Computed values

Calculations on the titanium oxide Ti3O4 (space group I4/mmm) (wavelength: 633, thickness: 10) with r²SCAN, from the optical spectrum yield a plasma energy of the free electrons of 5.98 eV.